Simulation summary

crystal  space group  case  functional  remark  result
scheelite-type lutetium vanadate  No. 88  [100]–[001] shear strain: +4.5%  r²SCAN  -  strain energy Es 4.442 meV per atom; τ_shear 2.782 GPa
EuRuIrGe₂  No. 22  -  GGA-PBEsol  -  net magnetic moment μ 1.36 μB/atom
In₄N₂PAs  No. 82  biaxially strained by +3% in the (001) plane  r²SCAN  without LO-TO splitting  highest optical phonon frequency at Γ 486 1/cm
Sc₂SSeTe  No. 11  -  evGW0@r²SCAN  -  theoretical VBM–CBM gap 1.76 eV